Ga2AgCuSc4 (R-3m) by r²SCAN => intensity reflection coefficient at 450 nm 42 %, intensity reflection coefficient at 550 nm 47 %, intensity reflection coefficient at 633 nm 47 %, intensity reflection coefficient at 650 nm 48 %